Calculated properties

We ran r²SCAN on P at an Ir site in a-Ir45Ta55 (mean across local environments, one per site) (remark: not checked against measurements; a learned potential made the glass; only 2 sites gave a value) and found that its formation energy of the substitutional atom, bulk P and Ir references is 0.36 eV.
When an ordered monolayer of the sulfonic acid C6H6O3S (R-SO3H → RSO3* + ½ H2, R = phenyl) on bare RuAl(110) is calculated with optB88-vdW on rev-vdW-DF2 geometries (remark: this kind of calculation missed its lab check; r2SCAN+rVV10's magnetism here may be an artefact; at one density or more, a ring has leant over, and binds through its carbons), the surface density that minimises the energy per molecule, of the two values 3.19 and 3.99 is 3.99 molecules/nm².
When the band of the C-C stretch of CH bonded to two C and Hf (the higher in wavenumber of 2 such; 2 modes per cell) at the reacting site after the step O-Hf(C5H5)(NMe2)(OH)* + H2O → O-Hf(C5H5)(OH)2* + HNMe2 (earlier: HfCp(NMe2)3 binds at O-H and loses NMe2 as HNMe2, then H2O replaces the grafted group's NMe2 with OH, releasing HNMe2) on α-cristobalite SiO2(101) with 4.9 single silanols per nm² (1.6 nm² cell) is calculated with GGA-PBEsol (remark: not checked against measurements; the product may have lower forms), the infrared intensity per cell for polarization perpendicular to the surface is 0.0 km/mol.
When germanium at the tellurium position in ordered Mg0.75Cd0.25Te [#215] (chemically ordered alloy, growth conditions giving the lowest formation energy, Δμ(Ge) = 0 eV, Δμ(Te) = -1.03 eV with respect to elemental Ge and Te) is calculated with r²SCAN+rVV10 with HSE06 band edges (remark: an unsure finite-size correction; not checked against measurements), the ΔEf(q = +4) with the Fermi energy at the VBM is 0.80 eV.
When an O atom (neighbours Ga at 1.85 Å (which has 4 O), Zn at 2.07 Å (5 O), In at 2.12 Å (4 O); 3.01 Å from the defect) at an O vacancy (charge 0; the missing O was bonded to 3 In and 1 Ga; nearest metals Ga at 1.7 Å, In at 1.9 Å, In at 2.4 Å, In at 2.9 Å and In at 3.5 Å) in amorphous In-Ga-Zn oxide (In:Ga:Zn = 10:1:1) is calculated with r²SCAN (remark: such values missed their lab check; a learned potential made the glass), the ¹⁷O quadrupolar coupling constant C_Q is -3.97 MHz and the quadrupolar asymmetry parameter ηQ is 0.87.
We ran HSE06 on a complex of tin at the hafnium position and tungsten at the hafnium position in m-hafnia (lowest-energy structure taken separately for each charge) (remark: the supercell may bias an open shell's anisotropy; not checked against measurements) and found that its lowest principal value of the force dipole tensor at defect charge q = +1, Fermi level at the top of the valence band (positive when it dilates the crystal) is -12.6 eV, its middle principal elastic dipole moment at charge +1, Fermi level at VBM (sign convention: positive expands the crystal) is -5.3 eV and its P_max(q = +1, EF = E_VBM), largest eigenvalue of the elastic dipole tensor (positive = expansion) is 0.4 eV.
We ran optB88-vdW//rev-vdW-DF2 on the reaction Rh(C2H4)2(acac)* → Rh(C2H4)2* + acac* on Rh(211) precovered with 7.9 NH per nm² (1.78 nm² cell, acac: acetylacetonate) (remark: the same calculation in rev-vdW-DF2 missed its lab check on clean surfaces' barriers) and found that its forward barrier Ea,fwd, referenced to the adsorbed reactant is 1.84 eV and its saddle-point energy with respect to the gaseous reactant is 0.39 eV.
We ran ωB97X-D3(BJ) on the transition state for the gas-phase ligand-exchange reaction RhCl(PF3)2 + SiH2I2 → RhI(PF3)2 + SiH2ClI (via the spin-singlet route) and found that its imaginary-mode wavenumber (magnitude) is 78 cm-1 and its Σq_Hirshfeld (atoms of reactant 1) is 0.05 e.